Calculated properties

Crystal; System; Theory; Remark; Thermochemical threshold energy at 0 K [eV]
gas-phase DEA channel YO(OH) + e⁻ → YO⁻ + OH; -; CCSD(T)//ωB97X-D3(BJ); not checked against measurements; 3.18
reaction BF2I(g) + e⁻ → BFI(g) + F⁻(g); -; ωB97M-V//ωB97X-D3(BJ); not checked against measurements; 3.83
the gas-phase dissociative electron attachment e⁻ + InMe2I → InMeI⁻ + CH3; -; B2GP-PLYP-D3(BJ)//ωB97X-D3(BJ); not checked against measurements; 0.32
the gas-phase dissociative electron attachment e⁻ + Ga(NMe3) → Ga⁻ + NMe3; -; PBE0-D3(BJ)//ωB97X-D3(BJ); "not checked against measurements; an atom's spin-orbit lowering may be too small"; 0.22
the gas-phase dissociative electron attachment e⁻ + YCl2(NEtMe) → YCl2⁻ + NEtMe; -; PBE0-D3(BJ)//ωB97X-D3(BJ); not checked against measurements; 2.30
gas-phase dissociative electron attachment e⁻ + Zr(NH2)2(NMe2)2 → Zr(NH2)(NMe2)2 + NH2⁻; -; B2GP-PLYP-D3(BJ)//ωB97X-D3(BJ); not checked against measurements; 3.61
gas-phase electron-impact dissociative ionization AuI + e⁻ → Au⁺ + I + 2e⁻; -; ωB97M-V//ωB97X-D3(BJ); "not checked against measurements; includes a large, rough spin-orbit shift"; 11.15
CH3⁺ + O + 2e⁻ channel in electron ionization of gaseous OCH3; parent molecule: methoxy radical; r2SCAN-D4//ωB97X-D3(BJ); not checked against measurements; 14.05
the gas-phase dissociative ionization e⁻ + AlH2Cl → AlHCl + H⁺ + 2 e⁻; -; PBE0-D3(BJ)//ωB97X-D3(BJ); not checked against measurements; 16.98
gas-phase ion-pair formation e⁻ + Zr(OiPr)3 → Zr(OiPr)2⁺ + OiPr⁻ + e⁻; -; B2GP-PLYP-D3(BJ)//ωB97X-D3(BJ); not checked against measurements; 9.05
reaction BH2(NH3)(g) + e⁻ → BH(NH3)(g) + H⁻(g); -; ωB97M-V//ωB97X-D3(BJ); "not checked against measurements; a ground state's spin is unsure"; 3.32
gas-phase dissociative ionization e⁻ + nHexNH2 → NH2CH2CH2CH2CH2⁺ (rearranged) + C2H5 + 2 e⁻; parent molecule: hexylamine; PBE0-D3(BJ)//ωB97X-D3(BJ); -; 8.77